Simulation summary

NbSb₃O₈ (#7) / G0W0@r2SCAN (with r2SCAN's spin-orbit coupling added) / smallest direct bandgap in single-shot GW (G₀W₀) with spin–orbit effects 3.91 eV / theoretical Eg,dir − Eg (G0W0+SOC) 0.27 eV
W₃TeSe₅ (#8) / G0W0@r2SCAN (with r2SCAN's spin-orbit coupling added) / smallest direct bandgap in single-shot GW (G₀W₀) with spin–orbit effects 1.51 eV / theoretical Eg,dir − Eg (G0W0+SOC) 0.28 eV